DFT results

methyl-functionalized amorphous SiO2 (model of SiOCH) with 2.8 Si-CH3/nm² and 1.4 OH/nm², reaction OH* + imidazole → N2C3H3* + H2O, 1.45 nm² cell, gas at 10 Pa
functional: transition-state theory on rev-vdW-DF2//r2SCAN+rVV10
remark: not checked against measurements; one patch of a glass that a learned potential made; the slab may have a lower form
Arrhenius activation energy of the gaseous product's desorption step, 250 °C: 0.38 eV
log10 k_des (k_des in s⁻¹) for the gaseous product at 250 °C: 11.4

β-Si3N4(0001) with 6.0 NH2 and 6.0 NH per nm², band of the symmetric N-H stretch of weakly hydrogen-bonded NH2 bonded to Si (2 modes per cell) at the reacting site after the step N-H* + Si(nPr)Cl3 → N-Si(nPr)Cl2* + HCl, 1.5 nm² cell
functional: DFT-PBEsol
remark: not checked against measurements; the product may have lower forms; rough, from few k-points
per-cell infrared absorption intensity summed over x and y in the surface plane: 150 km/mol

AlAs [#216], 1/2[1-10](110) slip
functional: DFT-r2SCAN
magnitude of the slip vector: 4.016 Å

otherwise H-saturated Si(110) surface, band of the Si-Cl stretch of Cl bonded to Si (mixed with the motion of the slab's own bonds; one mode per cell) at the reacting site before the step Cl* + H* → HCl(g) (at two bonded surface atoms (Si-Cl and Ge-H)), 1.3 nm² cell
functional: r2SCAN+rVV10
remark: not checked against measurements; this method's intensities are noisy on Si and Ge, and weak ones by twofold or more
IR intensity per cell with the field normal to the surface: 15 km/mol

gaseous SiH3(OCH2CF3)⁻, doublet, anion of: (2,2,2-trifluoroethoxy)silane
functional: ωB97X-D3(BJ)
remark: the ion is at best metastable
ZPE correction: 1.881 eV

amorphous phase of In-Ga-Zn-O with 1:1:2 cation stoichiometry, Ga atom (neighbours O at 1.83, 1.84 and 1.97 Å; H at 1.61 Å; nearest metal Zn at 2.93 Å; 1.61 Å from the defect) at an O vacancy holding one H (charge 0; as H on metal; the missing O was bonded to 1 In, 1 Ga and 2 Zn; nearest metals Ga at 1.8 Å, Zn at 2.3 Å, In at 2.5 Å, Zn at 2.5 Å and Ga at 3.4 Å)
functional: LAK on r2SCAN geometries
remark: a learned potential made the glass; this form is never the stable one in HSE06
l = 0 component of the spin population in the atom's PAW augmentation sphere: 0.020 electrons
α minus β p-electron population in the atom's PAW sphere: 0.026 electrons
local d spin magnetization in the PAW sphere: 0.003 electrons

CHNH* → CH* + NH* over the Si-terminated (011) facet of RhSi (MnP-type structure, b < a < c)
functional: harmonic transition-state theory on RPBE//rev-vdW-DF2
log10(k_f/s⁻¹) at 200 °C: -6.0
log10(k_f/s⁻¹) at 300 °C: -2.6
log10(k_f/s⁻¹) at 400 °C: -0.3
common logarithm of the rate constant of the back reaction in s⁻¹ per site, at 300 °C and unit coverages: 8.1

amorphous oxide of In and Ga in the atomic ratio 2:1, O atom (bonded to 1 In and 3 Ga; 3.96 Å from the defect) at interstitial H (charge -1; as H on metal; nearest metals In at 1.9 Å, In at 1.9 Å, Ga at 2.5 Å, Ga at 2.6 Å and In at 3.2 Å)
functional: DFT-r2SCAN
remark: not checked against measurements; a learned potential made the glass; usually not the lowest form at this charge; includes a lasting rearrangement of the glass; without the cell's charged background, about 0.2 eV higher per unit of positive charge; with the core hole its sign may differ
initial-state oxygen 1s core-electron binding energy minus its mean value in the film without defects: 0.21 eV
initial-state O 1s core-level binding energy shift relative to the same atom in the defect-free structure: -0.26 eV

perovskite SrTiO3 with 4 Ba for Sr in 8 formula units, one quasi-random cell, (001) film at -3% biaxial strain, space group P42mc
functional: r2SCAN+rVV10
remark: not checked against measurements; for one orientation of the dopants
oxygen character of the valence-band-edge states: 0.99
CBM Ti fraction: 0.96

TiSi2 [Fddd], jump of one host Si atom into a neighboring Si vacancy, 2.67 Å jump with fractional vector 0, 0.32, 0, with a the shortest axis and c the longest
functional: RPBE
remark: not checked against measurements
migration energy E_m: 0.28 eV

HI* + Cl* → HCl* + I* on Mo(110) (8.9 Cl/nm² precoverage), 1.12 nm² cell
functional: harmonic transition-state theory on r2SCAN+rVV10//rev-vdW-DF2
remark: the same calculation in rev-vdW-DF2 missed its lab check on clean surfaces' barriers
log₁₀(k_1/s⁻¹), forward step, per site with θ = 1 for each adsorbed reactant, T = 200 °C: 3.2
log₁₀(k_1/s⁻¹), forward step, per site with θ = 1 for each adsorbed reactant, T = 300 °C: 4.7
log₁₀(k_1/s⁻¹), forward step, per site with θ = 1 for each adsorbed reactant, T = 400 °C: 5.8

the reaction SiCl3N(C(CH3)(NCH3))(CH3)* → SiCl2N(C(CH3)(NCH3))(CH3)* + Cl* on Si-terminated NiSi2(111)
functional: optB88-vdW//rev-vdW-DF2
remark: not checked against measurements; a lower, chelated state may have been missed
ΔE_rxn (species adsorbed separately): -1.22 eV